We ran DFT-r2SCAN on Na2Re3S6 [C2/c] and found that its formation energy is -0.87 eV/atom.